- rhombohedral Al2GaScO6 (R3), neutral vacancy on the scandium sublattice (VSc), 40-atom cell, from the pure elements: DFT-PBE E_f 12.41 eV